compound	symmetry	case	theory	surface energy σ [J/m^2]
orthorhombic Sr₂IrO₅	#62	(001) facet	r2SCAN	0.68